fluorite-type PbF<sub>2</sub>
functional: B3LYP
isotropic modulus of rigidity: 24.3 GPa
Young's modulus of a randomly oriented polycrystal: 65.3 GPa
ν<sub>iso</sub>: 0.341
elastic stiffness constant C<sub>11</sub>: 106 GPa
elastic stiffness constant C<sub>12</sub>: 49.3 GPa
elastic stiffness constant C<sub>13</sub>: 49.3 GPa
expt.: shear modulus 22.97 GPa (fluorite, single crystal, 300 K, Hill average of single-crystal constants, ultrasonic pulse), Young's modulus 60.6 GPa (β), Poisson's ratio 0.333 (fluorite, single crystal, 300 K, Hill average of single-crystal constants, ultrasonic pulse), C11 88.8 GPa (cubic, single crystal, 300 K), C12 47.2 GPa (fluorite, single crystal)

W
functional: vdW-DF-cx
isotropic modulus of rigidity: 157 GPa
Young's modulus of a randomly oriented polycrystal: 406 GPa
ν<sub>iso</sub>: 0.292
elastic stiffness constant C<sub>11</sub>: 549 GPa
elastic stiffness constant C<sub>12</sub>: 214 GPa
elastic stiffness constant C<sub>13</sub>: 214 GPa
expt.: shear modulus 150 GPa, Young's modulus 407 GPa (bcc, 293 K), Poisson's ratio 0.28 (bulk), C11 533 GPa (bcc), C12 198 GPa (bcc)